Simulation summary

Q: What does r²SCAN+rVV10 give for hexagonal MgCO$_3$ in P6$_3$/mmc?
A: The formation energy is -2.12 eV per atom.
Experimentally, MgCO3 (R-3c) has a formation enthalpy of -1096 kJ/mol (298 K).